amorphous InGaZnO4 generated with a cooling rate of 270 K/ps, Zn atom (bonded to 4 O; 3.83 Å from the defect) at an O vacancy holding one H (charge -1; as H on metal; the missing O was bonded to 2 In and 2 Ga; nearest metals Ga at 1.8 Å, Ga at 2.3 Å, In at 2.5 Å, Zn at 3.4 Å and In at 3.5 Å) by r2SCAN (remark: such values missed their lab check; a learned potential made the glass; the structure isn't a minimum in HSE06; it may ionize in a larger cell; metals trap two of the electrons, and in HSE06 such forms are almost never as stable as charge +1; includes a lasting rearrangement of the glass) => ⁶⁷Zn NQCC (C_Q) 17.6 MHz, quadrupolar asymmetry 0.65